DFT results

DFT-PBE run on ScNbS3 (R-3) finished: formation energy from the elements = -1.45 eV atom⁻¹
DFT (LDA) run on W2Ta2Ge3Si5 (Pm) (remark: doubtful: it includes the strain energy of another functional's geometry) finished: formation energy from the elements = -0.32 eV atom⁻¹
DFT-r2SCAN run on HfTaCN (P3m1) (remark: doubtful: it includes the strain energy of another functional's geometry) finished: formation energy from the elements = -1.25 eV atom⁻¹
vdW-DF-cx run on SiGe (P63/mmc) (remark: doubtful: it includes the strain energy of another functional's geometry) finished: formation energy from the elements = 0.31 eV atom⁻¹
DFT-PBEsol run on Ge2ZrHfO6 (P4/mmm) (remark: doubtful: it includes the strain energy of another functional's geometry) finished: formation energy from the elements = -2.18 eV atom⁻¹
DFT-PBE run on Cd4S2SeTe (P3m1) finished: formation energy from the elements = -0.57 eV atom⁻¹
DFT-PBE run on TiAs (P63/mmc), started as P63/mmc finished: formation energy from the elements = -0.93 eV atom⁻¹
PBE+D3 run on InCuP2O6 (C2) finished: formation energy from the elements = -1.50 eV atom⁻¹
PET-OMat-S (machine-learned potential) run on Ga2Al2SbAs3 (Cm) finished: formation energy from the elements = -0.33 eV atom⁻¹
DFT-PBEsol run on Au2PdSn (Fm-3m) finished: formation energy from the elements = -0.16 eV atom⁻¹
rev-vdW-DF2 run on W4Se3Te5 (P3m1) finished: formation energy from the elements = -0.21 eV atom⁻¹
SevenNet-l3i5 (machine-learned potential) run on NdFeCoGe2 (I-4m2) finished: formation energy from the elements = -0.57 eV atom⁻¹
optB88-vdW run on Sc2TeSe (R-3m) finished: formation energy from the elements = -1.47 eV atom⁻¹
DFT-r2SCAN run on Hf2TiVSi4 (Pmm2) finished: formation energy from the elements = -0.39 eV atom⁻¹
PW91 run on Mg2SeSO2 (R3m) (remark: doubtful: it includes the strain energy of another functional's geometry) finished: formation energy from the elements = -1.17 eV atom⁻¹
DFT-PBEsol run on Sc2YAl2N5 (R-3m) finished: formation energy from the elements = -1.63 eV atom⁻¹
PET-MAD-S 1.6 (machine-learned potential) run on NbRe3S4Te4 (R3m) finished: formation energy from the elements = -0.59 eV atom⁻¹
DFT-PBEsol run on Mg14ZnSb (P-6m2) finished: formation energy from the elements = -0.03 eV atom⁻¹
DFT-PBEsol run on TaTiN2 (P-6) finished: formation energy from the elements = -1.49 eV atom⁻¹
LAK run on SnGe3Se2Te2 (C2/m) (remark: doubtful: it includes the strain energy of another functional's geometry) finished: formation energy from the elements = 0.06 eV atom⁻¹
SevenNet-0 (machine-learned potential) run on InAgO (P4/mmm) (remark: doubtful: it relaxed to a cell whose proportions differ from the given one's by over 8%) finished: formation energy from the elements = -0.34 eV atom⁻¹
DFT-PBE run on Y2Fe15Ga2 (R-3m) finished: formation energy from the elements = -0.06 eV atom⁻¹
PET-OMat-S (machine-learned potential) run on Sn2GeSi (C2/m) finished: formation energy from the elements = 0.10 eV atom⁻¹
PET-MAD-S 1.6 (machine-learned potential) run on Sb2TaNbTe8, sheet finished: formation energy from the elements = -0.14 eV atom⁻¹